Computed values

Calculations on MoBe12 (I4/mmm) with r2SCAN meta-GGA yield a calculated Eg of 0.00 eV. Measurements on it find a band gap of 0 eV (metallic, no gap).

With r2SCAN meta-GGA, we obtain for Na5TlO4 (Pbca) a modulus of elasticity in shear of 25 GPa and an elastic modulus of 65 GPa.